Task: estimate the DFT-PBEsol result for TiTa2C2 (Immm).
Answer: K_0 233 GPa

Q: What does DFT-r2SCAN give for Cd2MgZn3Te6 (P1)?
A: The m_e* is 0.12 m_0.